Calculated properties

Calculations on Ga2AlPAs2 [I-4m2] with PBEsol+D3(BJ) (remark: doubtful) yield an electron band mass of 0.32 m_0.
Calculations on monoclinic HfO2 [P21/c, No. 14] ((001) in-plane biaxial strain of +2.4%, no out-of-plane cell relaxation) with DFT-PBEsol yield an electron band mass of 1.40 m_0.
Calculations on 21R-SiC [R3m, No. 160] with DFT (r2SCAN) yield an electron band mass of 0.49 m_0. As measured, SiC (α, wurtzite, P63mc) has an electron mass of 0.6 m_e.
With DFT-PBE, we obtain for Pb5SSe4 [Immm, No. 71] (+1.2% axial strain in the [001] direction) an electron band mass of 0.14 m_0.
With WC, we obtain for LaYAl2O6 [R32, No. 155] an electron band mass of 1.25 m_0.
With DFT-PBE, we obtain for Al2O3 [R-3] (-4.5% biaxial strain in the (0001) plane, other dimensions held) an electron band mass of 0.42 m_0.
With DFT-PBE, we obtain for 3R-AgAlO2 an electron band mass of 0.27 m_0.
With DFT (LDA), we obtain for Sc2BN3 [P63mc, No. 186] an electron band mass of 0.42 m_0.
With rev-vdW-DF2, we obtain for ZnGeO2 [P4mm, No. 99] an electron band mass of 0.88 m_0.
With DFT (r2SCAN), we obtain for Pb2SbNbO6 [Amm2, No. 38] an electron band mass of 0.82 m_0.
With r²SCAN+D3(BJ), we obtain for Ga4Te2SeS [P3m1, No. 156] an electron band mass of 0.13 m_0.
With GLLB-SC, we obtain for TiGeO4 [Pmmm] (+2% uniaxial strain along [100], other dimensions held) an electron band mass of 0.45 m_0.
With DFT-PBEsol, we obtain for HgZn5Te6 [Cm] (-1% biaxial strain in the (100) plane) an electron band mass of 0.07 m_0.
Calculations on Pb2ScTaO6 [P4/mmm] (at 2 GPa) with DFT (r2SCAN) (remark: doubtful) yield an electron band mass of 0.47 m_0.
With PBEsol+D3, we obtain for rutile MgF2 [P42/mnm] (-0.8% uniaxial strain along [110]) an electron band mass of 0.52 m_0.
With DFT-PBE, we obtain for YGa2Al2N5 [Cm, No. 8] (remark: doubtful) an electron band mass of 0.24 m_0.
With DFT-PBE, we obtain for ScBiAl2O6 [R32, No. 155] an electron band mass of 0.50 m_0.
With DFT (LDA), we obtain for Cu2AlGaS4 [I-4, No. 82] (ε_biax = -2% in the (001) plane) an electron band mass of 0.16 m_0.
With GFN1-xTB (tight binding), we obtain for β-Si3N4 (ε_biax = +0.5% in the (0001) plane) an electron band mass of 1.25 m_0. In the lab, Si3N4 (amorphous) shows an electron mass of 0.5 m_e (film, approximate value).
With LAK, we obtain for Sc3AlO6 [R-3, No. 148] (constrained to the AlIn3O6 lattice) an electron band mass of 2.73 m_0.
Calculations on NdOCl [Cmme, No. 67] with DFT-PBEsol (remark: doubtful: the gap is so narrow that the bands may be inverted) yield an electron band mass of 5.34 m_0.
Calculations on GeSiN2O [Cm, No. 8] (-3% [100] uniaxial strain, lateral dimensions fixed) with PBE+D3 yield an electron band mass of 0.46 m_0.
With PW91, we obtain for Mg4SSe2Te [Pmm2, No. 25] an electron band mass of 0.21 m_0.
With DFT-PBEsol, we obtain for GaAlSbAs [R3m, No. 160] an electron band mass of 0.08 m_0.